DFT results

We ran r2SCAN+rVV10 on Ir₂La₆TeSe₃(001) in C2/m, No. 12 (top layer a half layer of Te, then La) and found that its vertical relaxation of surface tellurium (negative towards the centre of the slab) is 0.18 Å. We ran r2SCAN on intermetallic BaAl₂(111) in Fd-3m, No. 227 (top layer a half layer of Al, then Ba) and found that its vertical relaxation of surface aluminum (negative towards the centre of the slab) is -1.12 Å. When intermetallic La₂Ni₂Zn₃Al(010) in Cm, No. 8 (top layer La₂Ni₂Zn₃Al, then La₂Ni₂Zn₃Al) is calculated with r2SCAN, the vertical relaxation of surface lanthanum (negative towards the centre of the slab) is -0.01 Å, the vertical relaxation of surface nickel (negative towards the centre of the slab) is -0.17 Å, the vertical relaxation of surface zinc (negative towards the centre of the slab) is -0.10 Å and the vertical relaxation of surface aluminum (negative towards the centre of the slab) is -0.06 Å. We ran r2SCAN+U on rhombohedral MnCoLa₂O₆(11-20) (top layer O, then O and O) and found that its vertical relaxation of surface oxygen (negative towards the centre of the slab) is -0.28 Å. When AgLa₃GeS₇(11-20) in P6₃, No. 173 (top layer La, then S) is calculated with r2SCAN, the vertical relaxation of surface lanthanum (negative towards the centre of the slab) is -0.36 Å. When a (101)-oriented surface of SrCu₂As₂ (strontium copper arsenide) in I4/mmm, No. 139 (top layer As, then Cu) is calculated with r2SCAN, the vertical relaxation of surface arsenic (negative towards the centre of the slab) is -0.03 Å. We ran r2SCAN on a (10-10)-oriented surface of NiTa₃S₆ (nickel tantalum sulfide) in P6₃22, No. 182 (top layer NiTa₂S₄, then Ta₂S₄) and found that its vertical relaxation of surface sulfur (negative towards the centre of the slab) is 0.10 Å, its vertical relaxation of surface nickel (negative towards the centre of the slab) is -0.46 Å and its vertical relaxation of surface tantalum (negative towards the centre of the slab) is -0.31 Å. We ran r2SCAN on the (010) surface of CuSi2P3 in Cc (ending in CuSiP2 over Si2P2) and found that its vertical relaxation of surface phosphorus (negative towards the centre of the slab) is 0.09 Å, its vertical relaxation of surface copper (negative towards the centre of the slab) is -0.45 Å and its vertical relaxation of surface silicon (negative towards the centre of the slab) is -0.57 Å. When LiCa₂C₃H(100) in P4/mbm, No. 127 (top layer Ca, then C) is calculated with r2SCAN, the vertical relaxation of surface calcium (negative towards the centre of the slab) is 0.20 Å. We ran r2SCAN+rVV10 on AgC₆F₅(310) in Cmcm, No. 63 (top layer F (out of C₂F₂), then F (out of C₂F₂), C, CF (out of C₂F), F, C (out of C₂F), F, C₂F (out of C₂F₂), C, 2 Ag, C, C₂F (out of C₂F₂) and C) and found that its vertical relaxation of surface fluorine (negative towards the centre of the slab) is 0.01 Å. We ran r2SCAN on the (100) surface of Ca3Si2P4 in P21/c (ending in Ca (out of CaSi) over half a plane of P, Si, 2 Ca, Si (out of CaSi) and P) and found that its vertical relaxation of surface calcium (negative towards the centre of the slab) is -0.52 Å. When the (001) surface of Ba2SnTe5 in Pnma (ending in 2 Te over Sn) is calculated with r2SCAN+rVV10, the vertical relaxation of surface tellurium (negative towards the centre of the slab) is 0.00 Å. We ran r2SCAN+rVV10 on ScSbTe₃(102) in Pnma, No. 62 (top layer Te, then Sc) and found that its vertical relaxation of surface tellurium (negative towards the centre of the slab) is -0.03 Å. We ran r2SCAN on the (131) surface of V2NiRh3 in Cmmm (ending in V2NiRh3 over V2NiRh3) and found that its vertical relaxation of surface vanadium (negative towards the centre of the slab) is -0.06 Å, its vertical relaxation of surface rhodium (negative towards the centre of the slab) is -0.05 Å and its vertical relaxation of surface nickel (negative towards the centre of the slab) is -0.06 Å. We ran r2SCAN on a (0001)-oriented surface of Dy₂AuAl₆Si₄ (dysprosium gold aluminum silicide) in R-3m, No. 166 (top layer Al, then Si) and found that its vertical relaxation of surface aluminum (negative towards the centre of the slab) is -0.12 Å. When the (101) surface of MnAl3 in I4/mmm (ending in half a plane of Al over Al and Mn) is calculated with r2SCAN, the vertical relaxation of surface aluminum (negative towards the centre of the slab) is -0.08 Å. We ran r2SCAN on C15 Ni₂Pu(100) (top layer a half layer of Ni, then Pu) and found that its vertical relaxation of surface nickel (negative towards the centre of the slab) is -0.29 Å. When ordered Cd₀.₅Zn₀.₅Se(112) in P-4m2, No. 115 (top layer Se, then CdZn) is calculated with r2SCAN+rVV10, the vertical relaxation of surface selenium (negative towards the centre of the slab) is 0.18 Å. We ran r2SCAN on Al₃Cu₂FeZr₂Hf(010) in Amm2, No. 38 (top layer Zr, then Cu) and found that its vertical relaxation of surface zirconium (negative towards the centre of the slab) is -0.20 Å. When the (01-12) surface of AgCoS2 in R-3m (ending in S over AgCo) is calculated with r2SCAN, the vertical relaxation of surface sulfur (negative towards the centre of the slab) is -0.15 Å. We ran r2SCAN on a (010)-oriented surface of Pd₂As (palladium arsenide) in Cmc2₁, No. 36 (top layer As, then Pd and Pd) and found that its vertical relaxation of surface arsenic (negative towards the centre of the slab) is -0.23 Å. When the (111) surface of Mg3PdO2(BO3)2 in C2/m (ending in O over half a plane of Mg2B2, 2 O, O and MgPd) is calculated with r2SCAN, the vertical relaxation of surface oxygen (negative towards the centre of the slab) is -0.30 Å. We ran r2SCAN on the (110) surface of VSbO5 in C2/c (ending in O (out of VO) over V (out of VO) and O) and found that its vertical relaxation of surface oxygen (negative towards the centre of the slab) is 0.04 Å. When β-SrSi₂(101) in I4₁/amd, No. 141 (top layer Sr, then Si) is calculated with r2SCAN, the vertical relaxation of surface strontium (negative towards the centre of the slab) is -0.17 Å. When the (001) surface of SrMgSi in Pnma (ending in Sr over Si) is calculated with r2SCAN, the vertical relaxation of surface strontium (negative towards the centre of the slab) is 0.09 Å. We ran r2SCAN on a (111)-oriented surface of CaRuO₄ (calcium ruthenium oxide) in Pbcn, No. 60 (top layer a half layer of O, then O, a half layer of O and 2 O) and found that its vertical relaxation of surface oxygen (negative towards the centre of the slab) is -0.31 Å. We ran r2SCAN on Hg₂P₃Cl(100) in C2/c, No. 15 (top layer Hg, then P) and found that its vertical relaxation of surface mercury (negative towards the centre of the slab) is -0.87 Å. We ran r2SCAN on the (10-10) surface of Cr2GeC MAX phase in P63/mmc (ending in Ge (out of Cr2Ge) over 2 Cr (out of Cr2Ge) and 2 C) and found that its vertical relaxation of surface germanium (negative towards the centre of the slab) is -0.25 Å. We ran r2SCAN on orthorhombic Ni₂Ge(001) (top layer Ni, then Ge) and found that its vertical relaxation of surface nickel (negative towards the centre of the slab) is -0.24 Å. We ran r2SCAN on intermetallic Sr₃Ag₂(10-11) in R-3, No. 148 (top layer Ag, then Sr and Sr) and found that its vertical relaxation of surface silver (negative towards the centre of the slab) is -0.24 Å. When hexagonal Co₃N(11-21) (top layer a half layer of N, then 3 Co) is calculated with r2SCAN, the vertical relaxation of surface nitrogen (negative towards the centre of the slab) is -0.15 Å. When the (001) surface of Ca2PdCu in P21/m (ending in Ca over Cu) is calculated with r2SCAN, the vertical relaxation of surface calcium (negative towards the centre of the slab) is -0.19 Å.